Zr2PPo (R-3m) | DFT (PBEsol) | resistivity at 300 K of a square wire 8 nm wide 34.5 μΩ cm
Hf₂TlC MAX phase | DFT (PBEsol) | resistivity at 300 K of a square wire 8 nm wide 18.9 μΩ cm
ZrSiSe (zirconium silicon selenide) (P4/nmm) | DFT (PBEsol) | resistivity at 300 K of a square wire 8 nm wide 69.4 μΩ cm
Y₂PPo (R3̄m) | DFT (PBEsol) | resistivity at 300 K of a square wire 8 nm wide 36.9 μΩ cm
Hf2TaTc2Ir (P4/mmm) | DFT (PBEsol) | resistivity at 300 K of a square wire 8 nm wide 25.4 μΩ cm
C49 titanium disilicide (Cmcm) | DFT (PBEsol) | resistivity at 300 K of a square wire 8 nm wide 29.7 μΩ cm
lithium magnesium iridium silicide (Li₂MgIrSi) (R3m) | DFT (PBEsol) | resistivity at 300 K of a square wire 8 nm wide 19.5 μΩ cm
Zr2SnC MAX phase (P63/mmc) | DFT (PBEsol) | resistivity at 300 K of a square wire 8 nm wide 27.6 μΩ cm
AcPd₃ intermetallic (Pm3̄m) | DFT (PBEsol) | resistivity at 300 K of a square wire 8 nm wide 18.9 μΩ cm
CaF2-type platinum dialuminide | DFT (PBEsol) | resistivity at 300 K of a square wire 8 nm wide 16.9 μΩ cm
ThCo₂B₂C (I4/mmm) | DFT (PBEsol) | resistivity at 300 K of a square wire 8 nm wide 38.6 μΩ cm
FeB-type YNi (Pnma) | DFT (PBEsol) | resistivity at 300 K of a square wire 8 nm wide 40.8 μΩ cm